[optB88-vdW//rev-vdW-DF2] reaction Ni(iPr-dad)2* → Ni(iPr-dad)* + iPr-dad* on Si-terminated NiSi2(111), iPr-dad: 1,4-diisopropyl-1,4-diazabutadiene (remark: this method puts whole depositions too far uphill): ΔrE for separately adsorbed species = -3.08 eV
[optB88-vdW//r²SCAN+rVV10] amorphous HfO2 with 6.7 OH per nm², reaction O-H* + Hf(OtBu)4 → O-Hf(OtBu)3* + tBuOH (Hf(OtBu)4 = tetrakis(tert-butoxo)hafnium) at a full inhibitor layer of trimethoxy(propyl)silane (bound by Si(nPr)(OMe)3 + H* → SiC5H13O2* + CH4O; 2.5 per nm²), less one molecule per cell,, 1.19 nm² cell (remark: not checked against measurements; one patch of a glass that a learned potential made): reaction energy with the products still adsorbed, referenced to the separated reactants = -0.88 eV, E(separated products) − E(separated reactants) = -0.23 eV
[optB88-vdW//rev-vdW-DF2] the reaction cyclo[C(C(C)2)CCC(CH3)(O)CHCH]* → cyclo[C(CC)CCC(CH3)(O)CHCH]* + C* on Ru(10-11) (remark: not checked against measurements): ΔrE for separately adsorbed species = -0.67 eV
[rev-vdW-DF2] surface reaction AlCl(ads) → Al(ads) + Cl(ads) on Mo(110) (remark: this method puts whole depositions too far uphill): ΔrE for separately adsorbed species = -0.35 eV
[RPBE//rev-vdW-DF2] SiClOC(CH3)(CHC(CH3)(O))(a) fragmentation to acac(a) + SiCl(a) on (110)-oriented CsCl-type RuSi with Ru and Si in the terminating layer, acac: acetylacetonate (remark: not checked against measurements): ΔrE for separately adsorbed species = 0.29 eV
[optB88-vdW//rev-vdW-DF2] elementary step cyclo[CH2CH2CH2CH2CH]* → cyclo[CH2CH2CH2CHCH]* + H* on the Ir(111) surface (remark: not checked against measurements): ΔrE for separately adsorbed species = -0.37 eV
[HSE06-D3(BJ)//r²SCAN+rVV10] clean silicon (001) 2×1 surface under an equibiaxial in-plane strain of +3.0%, reaction Ge2H6(g) → GeH3* + GeH3* (dissociative adsorption; the two halves go to facing atoms of two dimer rows) at whichever two nearby dimer atoms give the lowest path (bare Si and bare Si), A = 2.51 nm² per surface cell (remark: not checked against measurements; the path was followed in a higher electronic state): energy change on going from the separated reactants to the product = -2.59 eV
[optB88-vdW//rev-vdW-DF2] CH2NCH2* -> CH2NCH* + H* on δ-Ni2Si(100) with Ni termination, in the b < a < c setting (remark: not checked against measurements): ΔrE for separately adsorbed species = 0.43 eV
[RPBE//rev-vdW-DF2] formation of CH3* and SiCl2* from SiCl2CH3* on (021)-oriented C49-TiSi2 with silicon termination (axis convention a < c < b) (remark: not checked against measurements): ΔrE for separately adsorbed species = -0.14 eV
[optB88-vdW//rev-vdW-DF2] AlH2(CH3)(ads) → AlH(CH3)(ads) + H(ads) on Al-terminated RuAl(100) (remark: this method puts whole depositions too far uphill): ΔrE for separately adsorbed species = 0.79 eV
[optB88-vdW//rev-vdW-DF2] *Si2H6 + *Cl → *SiH3SiH2 + *HCl over Si-terminated TiSi(210) (cell axes b < c < a) (remark: not checked against measurements; an adsorbate has partly split): ΔrE for separately adsorbed species = 1.04 eV
[optB88-vdW//rev-vdW-DF2] CHC* → C2* + H* on Rh(111) (remark: not checked against measurements): ΔrE for separately adsorbed species = 0.60 eV